First-principles data

At the PBEsol level, the (110) face of L21 HfNi2Ga (slab thickness = 6.4 Å) shows a density of states within about 0.2 eV of the Fermi level of 0.523 states/eV per atom.
At the PBEsol level, a film, in (101) orientation, of BaRu2As2 (≈8-Å-thick layer with the outermost As substituted by Bi, indices in the ordered crystal's lattice basis) shows a density of states within about 0.2 eV of the Fermi level of 0.959 states/eV per atom.
At the GAM level, InBi [I4/m] shows a density of states within about 0.2 eV of the Fermi level of 0.550 states/eV per atom.
At the PBEsol level, the (100) face of orthorhombic PdAg3 [Pmmn, no. 59] (slab thickness = 9.3 Å) shows a density of states within about 0.2 eV of the Fermi level of 0.322 states/eV per atom.
At the PBEsol level, the (11-20) face of trigonal ZrMo2SiC4 [P3m1, no. 156] (slab thickness = 3.4 Å) shows a density of states within about 0.2 eV of the Fermi level of 0.622 states/eV per atom.
According to HSE06, the (0001) surface of Ru2Co [P-3m1] (18.9 Å film) has a density of states within about 0.2 eV of the Fermi level of 0.502 states/eV per atom, a spin polarisation near the Fermi level of -12.05 % and a largest spin moment on one atom of 2.240 μB.
At the TM level, the (100) face of tetragonal Ti2PdNi2 [P4/mbm, no. 127] (slab thickness = 13.5 Å) shows a density of states within about 0.2 eV of the Fermi level of 0.744 states/eV per atom.
At the HSE06 level, the (100) face of MoSi2-type Au2Al [I4/mmm, no. 139] (slab thickness = 10.0 Å) shows a density of states within about 0.2 eV of the Fermi level of 0.272 states/eV per atom.
At the HSE06 level, the (111) face of cubic CaTl3 [Pm-3m, no. 221] (slab thickness = 22.0 Å) shows a density of states within about 0.2 eV of the Fermi level of 0.485 states/eV per atom.
According to HISS, the (001) surface of Sr2Pt2Al3 [C2/m] (6.5 Å film) (remark: doubtful) has a density of states within about 0.2 eV of the Fermi level of 0.517 states/eV per atom.
According to HSE06, the (101) face of tetragonal V5Cr4Ni [P4/mmm, no. 123] (slab thickness = 5.7 Å) has a density of states within about 0.2 eV of the Fermi level of 0.561 states/eV per atom.
At the LDA level, the (0001) face of trigonal Fe2Al [P-3m1, no. 164] (slab thickness = 7.6 Å) shows a density of states within about 0.2 eV of the Fermi level of 0.788 states/eV per atom, a spin polarisation near the Fermi level of -29.20 %, a largest spin moment on one atom of 2.187 μB, a magnetocrystalline anisotropy (positive for an easy axis) of -0.072 meV/atom, a magnetocrystalline anisotropy per area of the film (positive for an easy axis) of -0.771 mJ/m² and an orbital moment of the most magnetic element of 0.052 μB.
At the HSE12s level, the (010) face of orthorhombic Au2Sn2Sb [Cmc21, no. 36] (slab thickness = 12.6 Å) shows a density of states within about 0.2 eV of the Fermi level of 0.383 states/eV per atom.
At the vdW-DF-cx level, trigonal IrNi2Sb6 [P-31m, no. 162] shows a density of states within about 0.2 eV of the Fermi level of 0.330 states/eV per atom.
At the HISS+SOC level, the (100) face of orthorhombic Au2SnBi [Pmmn, no. 59] (slab thickness = 4.4 Å) shows a density of states within about 0.2 eV of the Fermi level of 0.464 states/eV per atom.
At the vdW-DF level, the (100) face of monoclinic In8Sn3 [C2/m, no. 12] (slab thickness = 15.3 Å) (remark: doubtful: the cells may differ in a second way, such as a distortion that only some of them made, so their differences needn't come from the stated change) shows a density of states within about 0.2 eV of the Fermi level of 0.398 states/eV per atom.
According to SG4, HfZr4C5 [I4/mmm] has a density of states within about 0.2 eV of the Fermi level of 0.143 states/eV per atom.
According to vdW-DF, the (101) surface of Y4Sc3 [I4/mmm] (3.4 Å film) has a density of states within about 0.2 eV of the Fermi level of 2.861 states/eV per atom.
At the PBEsol level, tetragonal CaHf2Ir2 [I4/mmm, no. 139] shows a density of states within about 0.2 eV of the Fermi level of 0.647 states/eV per atom, a shear modulus (Hill average) of 35.09 GPa, a Young's modulus (Hill average) of 96.69 GPa, an elastic constant C11 of 161.8 GPa, an elastic constant C12 of 118.9 GPa and an elastic constant C13 of 105.0 GPa.
At the rVV10 level, an atomically thin sheet of monoclinic ordered Hf0.5Ti0.5TaSe4 [Cm, no. 8] (number of layers: 2) shows a density of states within about 0.2 eV of the Fermi level of 0.492 states/eV per atom.
According to OFR2, monoclinic Hf2NbTe6 [C2/m, no. 12] has a density of states within about 0.2 eV of the Fermi level of 0.502 states/eV per atom.
According to HSEsol, the (110) surface of Rh3Ni [Pmmm] (6.5 Å film) has a density of states within about 0.2 eV of the Fermi level of 0.562 states/eV per atom, a spin polarisation near the Fermi level of -34.01 % and a largest spin moment on one atom of 1.437 μB.
At the optB88-vdW level, the (101) face of tetragonal Ti4WGe3 [I4/mcm, no. 140] (slab thickness = 4.5 Å) shows a density of states within about 0.2 eV of the Fermi level of 1.024 states/eV per atom.
At the PBEsol level, the (10-10) face of hexagonal Sc3Ir2In3 [P-62m, no. 189] (slab thickness = 12.8 Å) (remark: doubtful) shows a density of states within about 0.2 eV of the Fermi level of 0.656 states/eV per atom.
According to MVS, the (100) face of monoclinic AuSn4Sb2 [C2/m, no. 12] (slab thickness = 5.9 Å) has a density of states within about 0.2 eV of the Fermi level of 0.230 states/eV per atom.
According to PBEsol, monoclinic Rh2CoSe6 [C2/m, no. 12] has a density of states within about 0.2 eV of the Fermi level of 0.292 states/eV per atom, a shear modulus (Hill average) of 58.11 GPa, a Young's modulus (Hill average) of 148.3 GPa, a Poisson's ratio (Hill average) of 0.276, a longitudinal speed of sound in a polycrystal of 4.965 km/s and a transverse speed of sound in a polycrystal of 2.760 km/s.
According to PBEsol, the (001) face of monoclinic V8Mo3 [C2/m, no. 12] (slab thickness = 11.3 Å) has a density of states within about 0.2 eV of the Fermi level of 1.196 states/eV per atom.
According to HSE06, the (110) face of monoclinic ordered Sn0.4Si0.2Ge0.4 [C2/m, no. 12] (slab thickness = 9.7 Å) (remark: doubtful) has a density of states within about 0.2 eV of the Fermi level of 0.385 states/eV per atom.
According to HSE06, the (11-20) face of hexagonal Ti4SnBiN2 [P-6m2, no. 187] (slab thickness = 6.4 Å) has a density of states within about 0.2 eV of the Fermi level of 0.441 states/eV per atom.
According to PBEsol, tetragonal TaW2Mo [P4mm, no. 99] has a density of states within about 0.2 eV of the Fermi level of 0.414 states/eV per atom, a mean Fermi velocity of 7.529 10⁵ m/s, a shear modulus (Hill average) of 127.5 GPa, a Young's modulus (Hill average) of 332.6 GPa, an elastic constant C11 of 484.3 GPa and an elastic constant C12 of 185.3 GPa.
According to GAM, the (010) face of orthorhombic Cr4N [Fdd2, no. 43] (slab thickness = 9.2 Å) has a density of states within about 0.2 eV of the Fermi level of 1.077 states/eV per atom.
At the r2SCAN+SOC level, MnP-type PdGe [Pnma, no. 62] shows a density of states within about 0.2 eV of the Fermi level of 0.251 states/eV per atom.